First-principles data

When a neutral silicon-on-gallium antisite defect in PtGaSi (P4/nmm, tetragonal) (supercell size: 24 atoms, reference: pure elements) is calculated with optB88-vdW (remark: doubtful: it includes the strain energy of another functional's geometry), the E_f is 0.30 eV.
We ran DFT-PBEsol on the (10-10) Mg5Zn surface (R32, rhombohedral) (7.7-Å-thick slab) and found that its DOS within ~0.2 eV of EF is 0.440 states/eV per atom.
When MnAl4 (I4/m) is calculated with WC, the DOS within ~0.2 eV of EF is 0.487 states/eV per atom, the spin polarisation near the Fermi level is -25.61 % and the largest local spin magnetic moment μ_spin is 1.483 μB.
When In3AlAs4 (Fmm2, orthorhombic) is calculated with r²SCAN+rVV10, the effective mass of electrons is 0.05 m0.